With DD-PBE0 on HSE06 geometries, we obtain for the Ti_Zr defect in monoclinic zirconium oxide (P2₁/c, No. 14) (charge +2, spin 1, about C1 symmetry, nucleus: Zr with 7 O at 2.02 to 2.33 Å, 2.33 Å from the atom with the most spin) (remark: hardly checked against measurements for such a metal; a lower, rearranged state exists; the isotropic part is numerically unsure by about 3 MHz; the isotropic part lacks core polarization) a ⁹¹Zr Fermi contact term A_iso of 7.90 MHz.
With DD-PBE0 on HSE06 geometries, we obtain for the (C_O + V_O) complex in ordered Hf₀.₅Zr₀.₅O₂ (Pc, No. 7) (polar orthorhombic phase, Hf and Zr in alternate (001) planes, charge +1, spin 1/2, on the O site with 2 Hf and 2 Zr at a mean 2.19 Å and the O site with 2 Hf and 2 Zr at a mean 2.19 Å, about C1 symmetry, nucleus: Zr with 6 O at 2.06 to 2.28 Å and 1 C at 2.32 Å, 2.32 Å from the atom with the most spin) (remark: this charge is never the stable one; the isotropic part is numerically unsure by about 3 MHz; the isotropic part lacks core polarization) a ⁹¹Zr Fermi contact term A_iso of -45.8 MHz.